{"compound": "Mg2B", "space_group": "P-3m1", "method": "DFT-HSE06", "formation energy [eV/atom]": -0.05}
{"compound": "TiRb2Cl2I4", "space_group": "C2/m", "method": "PET-OMat-S (machine-learned potential)", "formation energy [eV/atom]": -1.45}
{"compound": "Cd4SeS2Te", "space_group": "Cm", "method": "DFT-HSE06", "formation energy [eV/atom]": -0.70}
{"compound": "CdCu2GeSe2Te2", "space_group": "Fmm2", "method": "TM", "remark": "doubtful: it includes the strain energy of another functional's geometry", "formation energy [eV/atom]": -0.15}
{"compound": "Zn2PtSi", "space_group": "P6_3/mmc", "method": "PET-OMat-S (machine-learned potential)", "formation energy [eV/atom]": -0.33}
{"compound": "In2CuNb", "space_group": "P4/mmm", "method": "OFR2", "formation energy [eV/atom]": -0.01}
{"compound": "As3AlN4", "space_group": "R3m", "method": "r2SCAN+D3(BJ)", "formation energy [eV/atom]": 0.17}
{"compound": "Er4Au3Li", "space_group": "P4/mmm", "method": "DFT-PBEsol", "remark": "not the ground state", "formation energy [eV/atom]": -0.67}
{"compound": "K2C4N4IBr", "space_group": "C2/m", "method": "AM05", "formation energy [eV/atom]": 0.07}
{"compound": "Mg2TaAlB8", "space_group": "P6/mmm", "method": "MS0", "formation energy [eV/atom]": -0.30}
{"compound": "Cr5Ta3", "space_group": "P4/mmm", "method": "AM05", "formation energy [eV/atom]": 0.01}
{"compound": "PbSnGe2", "space_group": "P3m1", "method": "rev-vdW-DF2", "formation energy [eV/atom]": 0.16}
{"compound": "Ga3AlPAsSb2", "space_group": "Pm", "method": "DFT-PBEsol", "formation energy [eV/atom]": -0.20}
{"compound": "Zr3Ca4O10", "space_group": "I4/mmm", "method": "DFT-HSE06", "formation energy [eV/atom]": -3.21}
{"compound": "Ga3In2P5", "space_group": "I-4m2", "method": "optB88-vdW", "remark": "doubtful: it includes the strain energy of another functional's geometry", "formation energy [eV/atom]": -0.32}
{"compound": "Al3GaIn4As8", "space_group": "P-4m2", "method": "SCAN", "remark": "doubtful: it includes the strain energy of another functional's geometry", "formation energy [eV/atom]": -0.42}